First-principles data

We ran DD-r²SCANH on a neutral Cl self-interstitial in KCdBiCl6 [P312] (27-atom supercell) (remark: doubtful) and found that its computed widest band gap in the vicinity of the Fermi level is 4.337 eV.

We ran MS-B86bl on Ru replacing Lu in M-type lutetium tantalate [C2/c] (1 of 4 replaced) and found that its computed widest band gap in the vicinity of the Fermi level is 0.845 eV and its computed HOMO-LUMO energy gap ΔEHL is 0.845 eV.